Formula	Symmetry	Functional	ΔHf [eV atom⁻¹]
SnZrTiKO6	Cm, monoclinic	PBEsol	-2.4